Formula  Case  Functional  Remark  Result
In cluster of 2 atoms on the Si(111) surface, each top Si site bearing a single CH3  lowest-energy structure found, unreacted with the surface  r²SCAN+rVV10  this method missed its lab check  binding energy per atom against isolated adatoms (positive if bound) 0.66 eV; energy to detach one atom as an isolated adatom 1.32 eV; binding energy per atom against free atoms (positive if bound) 0.94 eV
a 2-atom Al cluster on hydroxylated monoclinic HfO2(-111), with 2.3 terminal OH and 2.3 bridging OH per nm²  lowest form found, unreacted with the surface  r²SCAN+rVV10  this method missed its lab check; rests on an intact structure that is metastable against reacting with the surface  binding energy per atom against isolated adatoms (positive if bound) -0.08 eV; energy to detach one atom as an isolated adatom -0.15 eV; energy per atom relative to the bulk metal 1.37 eV; binding energy per atom against free atoms (positive if bound) 2.37 eV
cluster of 4 Ag atoms on W(110) precovered with 0.5 ML of O at threefold sites in a (2×1) pattern  lowest-energy structure found, unreacted with the surface  DFT-PBEsol  the same calculation in r2SCAN+rVV10 missed its lab check; a larger cell may hold a lower, longer shape  binding energy per atom against isolated adatoms (positive if bound) 0.03 eV; energy to detach one atom as an isolated adatom -0.39 eV; energy per atom relative to the bulk metal 0.60 eV; binding energy per atom against free atoms (positive if bound) 2.49 eV; energy to split into adsorbed clusters of 2 and 2 atoms -0.35 eV
Sb4/4H-SiC(0001):H (one H on each top-layer Si)  lowest-energy structure found, unreacted with the surface  rev-vdW-DF2  the same calculation in r2SCAN+rVV10 missed its lab check; rests on an intact structure that is metastable against reacting with the surface  binding energy per atom against isolated adatoms (positive if bound) 2.36 eV; energy to detach one atom as an isolated adatom 3.87 eV
Sn_3 on 2D hexagonal BN (monolayer)  lowest-energy structure found, unreacted with the surface  DFT-PBEsol  the same calculation in r2SCAN+rVV10 missed its lab check  binding energy per atom against isolated adatoms (positive if bound) 1.61 eV; energy to detach one atom as an isolated adatom 2.81 eV
a 4-atom Fe cluster on bare rutile TiO2(110)  lowest form found, unreacted with the surface  DFT-PBEsol  the same calculation in r2SCAN+rVV10 missed its lab check; depends on the slab's thickness  binding energy per atom against isolated adatoms (positive if bound) 0.52 eV; energy to detach one atom as an isolated adatom 1.09 eV; energy per atom relative to the bulk metal 1.78 eV; binding energy per atom against free atoms (positive if bound) 3.88 eV; energy to split into adsorbed clusters of 2 and 2 atoms 1.85 eV
Nb_2 cluster on the clean distorted cubic TaN(100) surface  lowest-energy structure found, unreacted with the surface  r²SCAN+rVV10  this method missed its lab check; rests on an intact structure that is metastable against reacting with the surface; the program warned about an electronic state; the slab's magnetism may be an artefact; a soft, vacancy-free slab, unlike the real crystal  binding energy per atom against isolated adatoms (positive if bound) 0.88 eV; energy to detach one atom as an isolated adatom 1.77 eV
a 2-atom Fe cluster on bare β-Si3N4(0001)  lowest form found, unreacted with the surface  DFT-PBEsol  the same calculation in r2SCAN+rVV10 missed its lab check; the surface is metastable, as it has a lower form  binding energy per atom against isolated adatoms (positive if bound) -0.12 eV; energy to detach one atom as an isolated adatom -0.25 eV; energy per atom relative to the bulk metal 0.63 eV; binding energy per atom against free atoms (positive if bound) 5.02 eV
a 5-atom Al cluster on bare C54-TiSi2(001)  lowest form found, unreacted with the surface  RPBE  the same calculation in r2SCAN+rVV10 missed its lab check; rests on an intact structure that is metastable against reacting with the surface; the thin slab distorts; the surface is metastable, as it has a lower form  binding energy per atom against isolated adatoms (positive if bound) 0.41 eV; energy to detach one atom as an isolated adatom 0.47 eV
a 2-atom W cluster on α-cristobalite SiO2(101) with 2.4 OSiMe3 and 2.4 OH per nm²  lowest form found, unreacted with the surface  HSE06+D3(BJ)//r²SCAN+rVV10  the same calculation in r2SCAN+rVV10 missed its lab check; may include a change of the surface itself; an atom lies within the surface; rests on an intact structure that is metastable against reacting with the surface  binding energy per atom against isolated adatoms (positive if bound) 1.82 eV; energy to detach one atom as an isolated adatom 3.65 eV; binding energy per atom against free atoms (positive if bound) 2.50 eV
cluster of 6 Sb atoms on Ag(111)  lowest-energy structure found, unreacted with the surface  DFT-PBEsol  the same calculation in r2SCAN+rVV10 missed its lab check; a larger cell may hold a lower, longer shape  binding energy per atom against isolated adatoms (positive if bound) 0.43 eV; energy to detach one atom as an isolated adatom 0.41 eV; binding energy per atom against free atoms (positive if bound) 3.42 eV; energy to split into adsorbed clusters of 4 and 2 atoms 0.33 eV; energy to split into adsorbed clusters of 3 and 3 atoms -0.05 eV
graphene-supported Mo_6 cluster  lowest-energy structure found, unreacted with the surface  DFT-PBEsol  the same calculation in r2SCAN+rVV10 missed its lab check  binding energy per atom against isolated adatoms (positive if bound) 3.42 eV
supported In_3 cluster on bare GaAs(110)  lowest-energy structure found, unreacted with the surface  rev-vdW-DF2  the same calculation in r2SCAN+rVV10 missed its lab check; the flat form isn't level  binding energy per atom against isolated adatoms (positive if bound) 0.20 eV; energy to detach one atom as an isolated adatom 0.28 eV; binding energy per atom against free atoms (positive if bound) 2.11 eV
a 2-atom Co cluster on bare CoSi2(111), ending in a Si-Co-Si trilayer  lowest form found, unreacted with the surface  RPBE  the same calculation in r2SCAN+rVV10 missed its lab check; the flat form isn't level  binding energy per atom against isolated adatoms (positive if bound) -0.76 eV; energy to detach one atom as an isolated adatom -1.52 eV; energy per atom relative to the bulk metal 0.24 eV; binding energy per atom against free atoms (positive if bound) 4.11 eV
cluster of 4 Mg atoms on Mo(110)  lowest-energy structure found, unreacted with the surface  r²SCAN+rVV10  this method missed its lab check; a larger cell may hold a lower, longer shape  binding energy per atom against isolated adatoms (positive if bound) 0.09 eV; energy to detach one atom as an isolated adatom 0.13 eV; energy per atom relative to the bulk metal -0.59 eV; binding energy per atom against free atoms (positive if bound) 2.40 eV; energy to split into adsorbed clusters of 2 and 2 atoms 0.20 eV
cluster of 5 Bi atoms on Pt(111)  lowest-energy structure found, unreacted with the surface  RPBE  the same calculation in r2SCAN+rVV10 missed its lab check; a larger cell may hold a lower, longer shape  binding energy per atom against isolated adatoms (positive if bound) -0.47 eV; energy to detach one atom as an isolated adatom -0.88 eV; binding energy per atom against free atoms (positive if bound) 3.38 eV; energy to split into adsorbed clusters of 3 and 2 atoms -0.93 eV
supported Mn_6 cluster on bare GaN(10-10)  lowest-energy structure found, unreacted with the surface  DFT-PBEsol  the same calculation in r2SCAN+rVV10 missed its lab check; the intact adatom is only metastable; a larger cell may hold a lower, longer shape; the flat form isn't level  binding energy per atom against isolated adatoms (positive if bound) 0.63 eV; energy to detach one atom as an isolated adatom 0.52 eV
a 5-atom In cluster on bare β-Mo2N(001)  lowest form found, unreacted with the surface  r²SCAN+rVV10  this method missed its lab check; the slab's magnetism may be an artefact  binding energy per atom against isolated adatoms (positive if bound) 0.15 eV; energy to detach one atom as an isolated adatom 0.17 eV; binding energy per atom against free atoms (positive if bound) 3.29 eV; energy to split into adsorbed clusters of 3 and 2 atoms 0.34 eV
Al_6 on single-layer MoTe2  lowest-energy structure found, unreacted with the surface  HSE06+D3(BJ)//r²SCAN+rVV10  the same calculation in r2SCAN+rVV10 missed its lab check  binding energy per atom against isolated adatoms (positive if bound) 0.63 eV; binding energy per atom against free atoms (positive if bound) 2.46 eV; energy to split into adsorbed clusters of 4 and 2 atoms 2.10 eV
cluster of 3 Nb atoms on Ir(111)  lowest-energy structure found, unreacted with the surface  DFT-PBEsol  the same calculation in r2SCAN+rVV10 missed its lab check  binding energy per atom against isolated adatoms (positive if bound) -0.30 eV; energy to detach one atom as an isolated adatom -0.40 eV; energy per atom relative to the bulk metal 0.22 eV
Nb_4 cluster on the bare buckled-dimer Ge(100) surface in its p(2×2) cell  lowest-energy structure found, unreacted with the surface  DFT-PBEsol  the same calculation in r2SCAN+rVV10 missed its lab check; may include a change of the surface itself; an atom lies within the surface; the flat form isn't level  binding energy per atom against isolated adatoms (positive if bound) 0.39 eV
supported In_6 cluster on bare TiC(100)  lowest-energy structure found, unreacted with the surface  r²SCAN+rVV10  this method missed its lab check; a larger cell may hold a lower, longer shape  binding energy per atom against isolated adatoms (positive if bound) 0.42 eV; energy to detach one atom as an isolated adatom 0.49 eV; binding energy per atom against free atoms (positive if bound) 2.72 eV; energy to split into adsorbed clusters of 4 and 2 atoms 1.01 eV; energy to split into adsorbed clusters of 3 and 3 atoms 1.35 eV
Ta_3 on single-layer MoSe2  lowest-energy structure found, unreacted with the surface  rev-vdW-DF2  the same calculation in r2SCAN+rVV10 missed its lab check; rests on an intact structure that is metastable against reacting with the surface  binding energy per atom against isolated adatoms (positive if bound) 2.39 eV; energy to detach one atom as an isolated adatom 4.52 eV; energy per atom relative to the bulk metal 3.54 eV; binding energy per atom against free atoms (positive if bound) 4.72 eV
rhodium 3-mer on clean hexagonal La2O3(0001)  lowest-energy structure found, unreacted with the surface  rev-vdW-DF2  the same calculation in r2SCAN+rVV10 missed its lab check  binding energy per atom against isolated adatoms (positive if bound) 0.85 eV; energy to detach one atom as an isolated adatom 1.51 eV; energy per atom relative to the bulk metal 2.59 eV; binding energy per atom against free atoms (positive if bound) 3.52 eV
Sb_4 cluster on a 1T-SnS2 monolayer  lowest-energy structure found, unreacted with the surface  HSE06+D3(BJ)//r²SCAN+rVV10  the same calculation in r2SCAN+rVV10 missed its lab check  binding energy per atom against isolated adatoms (positive if bound) 1.66 eV; binding energy per atom against free atoms (positive if bound) 2.50 eV; energy to split into adsorbed clusters of 2 and 2 atoms 3.39 eV
6-atom Zn cluster on Ru(0001) covered by a full monolayer of H in fcc hollow sites  lowest-energy structure found, unreacted with the surface  DFT-PBEsol  the same calculation in r2SCAN+rVV10 missed its lab check; a larger cell may hold a lower, longer shape; rests on an intact structure that is metastable against reacting with the surface  binding energy per atom against isolated adatoms (positive if bound) 0.54 eV; energy to detach one atom as an isolated adatom 0.68 eV; energy per atom relative to the bulk metal 0.36 eV; binding energy per atom against free atoms (positive if bound) 1.22 eV; energy to split into adsorbed clusters of 3 and 3 atoms 0.51 eV
adsorbed tungsten cluster of 4 atoms on clean monoclinic WO3(001)  lowest-energy structure found, unreacted with the surface  r²SCAN+rVV10  this method missed its lab check; may include a change of the surface itself; an atom lies within the surface; rests on an intact structure that is metastable against reacting with the surface  binding energy per atom against isolated adatoms (positive if bound) -0.50 eV; energy to detach one atom as an isolated adatom -0.43 eV; energy per atom relative to the bulk metal 2.33 eV; binding energy per atom against free atoms (positive if bound) 6.02 eV
cluster of 4 Re atoms on freestanding single-layer MoS2 with one S vacancy per 16 top-layer S sites  lowest-energy structure found, unreacted with the surface  HSE06+D3(BJ)//r²SCAN+rVV10  the same calculation in r2SCAN+rVV10 missed its lab check; each separated part has a vacancy of its own; rests on an intact structure that is metastable against reacting with the surface  binding energy per atom against isolated adatoms (positive if bound) -0.04 eV; energy to split into adsorbed clusters of 2 and 2 atoms 2.38 eV
Fe_5 cluster on a 1T-PtSe2 monolayer  lowest-energy structure found, unreacted with the surface  rev-vdW-DF2  the same calculation in r2SCAN+rVV10 missed its lab check; rests on an intact structure that is metastable against reacting with the surface  binding energy per atom against isolated adatoms (positive if bound) 0.82 eV; energy per atom relative to the bulk metal 1.87 eV; binding energy per atom against free atoms (positive if bound) 3.16 eV
a 6-atom Zn cluster on TiN(111), with a full layer of NH in the places of the next N  lowest form found, unreacted with the surface  DFT-PBEsol  the same calculation in r2SCAN+rVV10 missed its lab check; an idealized termination  binding energy per atom against isolated adatoms (positive if bound) 0.45 eV; energy to detach one atom as an isolated adatom 0.35 eV; energy per atom relative to the bulk metal 1.00 eV; binding energy per atom against free atoms (positive if bound) 0.58 eV